First-principles data

aqueous-phase oxidation of SiH2(OH)-GeH3 (a cluster representing SiGe) at the Si-Ge bond by the HO2⁻ ion, microsolvated by 3 additional H2O, c(etchant) = 1 mol/L, oxidation in multiple steps by LC-ωPBE-D3(BJ)/SMD//B3LYP-D4 (remark: this method missed its lab check; ωB97M-V's barriers for Ge and SiGe are far above those from measured etch rates) => effective activation Gibbs energy at 25 °C (maximum rise above the lowest preceding minimum, reactants included) 52.6 kJ/mol, log10 of the per-bond transition state theory rate in s⁻¹ at 25 °C in 1 M etchant 3.6
HN(CH3)2(ads) → N(CH3)2(ads) + H(ads) on HfN(100) with mixed Hf/N termination by optB88-vdW//rev-vdW-DF2 (remark: not checked against measurements; the program warned about an electronic state) => reaction energy at infinite separation of the adsorbed species -0.60 eV
gaseous LaCl3(PH3), name: trichloro(phosphine)lanthanum by ωB97X-D3(BJ) => center-to-ligand La-Cl separation 2.611 angstrom, La-P internuclear distance 3.007 angstrom, smallest Cl–La–Cl bond angle 119 deg, largest Cl–La–Cl bond angle 120 deg, smallest angle between La–Cl and La–P bonds at the same La atom 83 deg, widest angle at lanthanum between La–Cl and La–P bonds 89 deg
gaseous ZrCpF2, name: (cyclopentadienyl)difluorozirconium by ωB97M-V//ωB97X-D3(BJ) => contribution of zirconium 4d atomic orbitals to the molecular orbital that loses an electron on vertical ionization 71 %, contribution of zirconium 5s atomic orbitals to the molecular orbital that loses an electron on vertical ionization 20 %, hole-orbital RMS radius (vertical ionisation) 1.6 angstrom
gas-phase reaction Al(N(CH3)2)Br2 → AlHBr2 + CH3NCH2 by ωB97M-V//PBE0-D3(BJ) (remark: not checked against measurements) => reaction enthalpy at 298 K 184.3 kJ/mol
H/Si(111) at a coverage of one H on every top-layer Si atom, etch step H2O2(g) → H2O (near the surface, with no covalent bond to it) + O (on a further Si and a further H), with the surface's Si-H parted (the first reaction of H2O2 near the Si-Si back bond of (*Si)Si(OH)3; once the site has reacted with 2 H2O), in-plane cell area of 1.15 nm² by HSE06-D3(BJ)//r²SCAN+rVV10 with a ωB97M-V cluster correction (remark: not checked against measurements) => adsorption energy of the pre-reaction complex (negative if exothermic) -0.56 eV, reaction energy from separated reactants to product -4.89 eV
CF3 adsorbed on bare C54-TiSi2(001), coverage 0.64 per nm², intact by rev-vdW-DF2 (remark: the thin slab distorts; the surface is metastable, as it has a lower form) => shortest F-Ti bond length between adsorbate and surface 2.27 angstrom
MnCl2 (10-14) surface, reaction Mn* + 2 Cl* + 2 Hacac(g) → Mn vacancy + Mn(acac)2(g) + 2 HCl(g) at a top Mn atom (originally bonded to 5 Cl), cell area 1.58 nm² by rev-vdW-DF2//r²SCAN+rVV10 (remark: r2SCAN+rVV10 missed its lab check on which materials etch) => energy change of the overall reaction per etched atom 2.26 eV
Ti(CH3CH(CH3)OH)(NH) adsorbed on N/Ti-terminated TiN(100) by rev-vdW-DF2 => net adsorbate charge (Bader partitioning of the electron density) 0.13 e, ΔΦ upon adsorption (1 adsorbate per 1.07 nm²) -0.50 eV, top harmonic vibrational frequency of the adsorbed species 3447 cm⁻¹
rutile TiO2 with 2 Dy for Ti and 1 O vacancy in 16 formula units, lowest arrangement found, stress-free, space group P1, the ideal rutile cell's axes a ≤ b by PBEsol on r²SCAN+rVV10 geometries (remark: not checked against measurements; the rutile cell is partly reconstructed; the rutile cell can't hold a distortion that may lower it) => mean Born effective charge Z*aa of Ti 5.64 e, average Born dynamical charge of Ti along b 5.58 e, mean Z*cc(Ti) 6.64 e, mean Born effective charge Z*aa of Dy 4.11 e, average Born dynamical charge of Dy along b 4.16 e, mean Z*cc(Dy) 4.88 e
gas-phase dissociative electron attachment e⁻ + Me2SO → CH3S(O)CH2 + H⁻, parent molecule: dimethyl sulfoxide by PBE0-D3(BJ)//ωB97X-D3(BJ) (remark: not checked against measurements) => thermochemical onset at 0 K 3.57 eV
In3AlAs4 (P-43m), Ta on In's site, an ordered alloy by r²SCAN+rVV10 => nearest-neighbour Ta–As distance, charge state +2 2.50 angstrom, off-centre displacement of the Ta atom at charge +2 0.02 angstrom, nearest-neighbour Ta–As distance, charge state +1 2.53 angstrom, off-centre displacement of the Ta atom at charge +1 0.01 angstrom, nearest-neighbour Ta–As distance, charge state 0 2.55 angstrom, off-centre displacement of the Ta atom at charge 0 0.00 angstrom
MoSi2 (molybdenum silicide) (I4/mmm), Li-on-Si substitution, rich conditions defined by equilibrium with the elemental solids or by vacancy formation energies falling to zero, other intermetallic or compound phases disregarded by optB86b-vdW on r²SCAN geometries (remark: not checked against measurements; may not be converged with the cell's size) => dissolution energy of Li from bulk Li (Mo-rich) 0.17 eV, dissolution energy of Li from bulk Li (Si-rich) 0.86 eV
gaseous CClBr2I, name: dibromochloroiodomethane by PBE0-D3(BJ)//ωB97X-D3(BJ) => IE_v 9.41 eV
amorphous In-Ga-O with In:Ga = 1:1, Ga atom (bonded to 4 O at 1.84 to 1.89 Å) (the higher in coupling of 2 such), quenched structure 4, no defects by r²SCAN (remark: such values missed their lab check; a learned potential made the glass) => ⁷¹Ga quadrupole coupling constant (C_Q) 14.2 MHz, quadrupole asymmetry parameter η 0.77
V_OH defect (one H inside an O vacancy) in a-In-Ga-Zn-O with In:Ga:Zn = 4:2:3, mean over 3 sites with 3 In around the site, Fermi level at the conduction band minimum, against ½O2 and ½H2 by HSE (remark: a learned potential made the glass; not checked against measurements) => E^f (q = +1) 2.79 eV